First-principles data

Within r2SCAN, trigonal CdZn₅SSe₅ [P3m1, no. 156] is found to have an electron effective mass of 0.13 m0.
tetragonal WCoNi₂Al₄ [P4/mmm, no. 123] was studied in PBEsol+DMFT, where its long-time d-shell moment in the paramagnet (maximum over sites) equals 0.516 μB, its largest equal-time local magnetic moment of any d shell equals 1.493 μB and its QP mass enhancement equals 1.443.
hexagonal TaAu₃ [P-6m2, no. 187] was studied in TM, where its computed bandgap equals 0.0 eV.
cubic VMo₃ [Fm-3m, no. 225] (at 7.5 GPa) was studied in LDA, where its spectral reflectance at 589 nm equals 62.07 %, its real part of the complex refractive index at 589 nm equals 4.014, its imaginary refractive index (589 nm) equals 4.146, its real part of the complex refractive index at 193 nm equals 0.739 and its imaginary refractive index (193 nm) equals 3.107.